## rhombohedral Ca2LaAg2Ge2 [R-3m]
vdW-DF3-opt2 results
remark: doubtful: it includes the strain energy of another functional's geometry
formation enthalpy: -0.52 eV per atom

## triclinic SnGe3Se4S4 [P1]
B3PW91 results
remark: doubtful: it includes the strain energy of another functional's geometry
mixing energy relative to GeSeS and SnSeS in the Pc structure: -2.339 meV/atom

## triclinic Au3In2Sb2 [P-1]
PBEsol results
N(E) within ~0.4 eV of E_F: 0.372 states/eV per atom

## orthorhombic Y3Ir [Pnma], (100) surface plane, 7.2 Å film
r2SCAN results
specific surface energy: 1.28 J m⁻²

## trigonal Na3Li3ZnNi2O6 [P31m]
MACE-MPA-0 (machine-learned potential) results
modulus of rigidity (Hill average): 37.24 GPa
Hill Young's modulus E_H: 94.48 GPa
highest Γ-point phonon frequency of the simulation cell: 510.4 1/cm
mixing energy relative to NaLiZnO2 and NaLiNiO2 in the P3m1 structure: 1.217 meV/atom
Poisson's ratio (Voigt–Reuss–Hill average): 0.269
longitudinal sound velocity v_l (polycrystalline): 5.682 km s⁻¹

## rhombohedral GeBi2Te4 [R-3m], Rh_Ge, 1 in 4
vdW-DF3-opt1 results
remark: doubtful: it includes the strain energy of another functional's geometry
substitutional energy: 0.52 eV

## hexagonal Y3O [P6_322]
HSE06 results
N(E) within ~0.4 eV of E_F: 0.935 states/eV per atom

## orthorhombic Fr2TeS2 [Cmc2_1]
r2SCAN results
formation enthalpy: -0.96 eV per atom

## orthorhombic W2TiMoS8 [Pmm2], neutral v_S (next to 1 Mo and 2 W), 24-atom cell, from the pure elements
rVV10 results
formation energy E_f: 3.37 eV

## rhombohedral Ca2Mg3Ga [R-3m], neutral Ga_Mg, 24-atom cell, from the pure elements
HSE06 results
remark: doubtful: it includes the strain energy of another functional's geometry
formation energy E_f: -0.69 eV

## tetragonal Ti2NbCN2 [I4mm]
PET-OMat-S (machine-learned potential) results
compression modulus: 260 GPa

## RbAgO2 [C2/c], (100) surface, 9.8 Å film
vdW-DF-C09 results
electron affinity: 4.45 eV